First-principles data

We ran HSE06 ΔSCF on r2SCAN+rVV10 geometries on a surface In atom (bonded to 5 O, and to 2 O of the adsorbate; 1.5 Å below the adsorbate-free surface's top heavy atom) beside reacted hexafluoroacetylacetone (enol) (split into C5HF6O2 (on In) and H (on O)) on fluorinated bixbyite In2O3(111), with 3.4 bridging F per nm² (coverage 0.56 per nm²) (remark: its lab check passed, but had no case like this; other products may be lower) and found that its In 3d5/2 relative binding energy (substrate line set to zero) is 0.79 eV.